Computed values

Within DFT-PBEsol, TiHfGe2Si2 (C2) is found to have a mean bond length between the Hf site and its 14 nearest neighbours of 2.927 Å.